Calculated properties

tetragonal Ir2ZnAl (space group P4/mmm, tetragonal)
functional: r²SCAN
volume: 13 Å³ per atom

SrPtSb (space group P-6m2)
functional: isotropic Eliashberg theory in PBEsol
superconducting temperature by isotropic Eliashberg theory: 0.9 K

vacancy-ordered double perovskite cesium titanium(IV) chloride
functional: the Bethe-Salpeter equation (on r²SCAN's bands)
binding energy of the lowest singlet exciton by the Bethe-Salpeter equation: 1.914 eV
height of the first bright exciton above the lowest singlet: 413 meV
total oscillator strength of the first bright exciton: 0.68 per nm³
height of the lowest singlet exciton above the lowest triplet: 179.4 meV

rhombohedral rubidium germanium tribromide
functional: r²SCAN
net magnetic moment: 0.0 μB per atom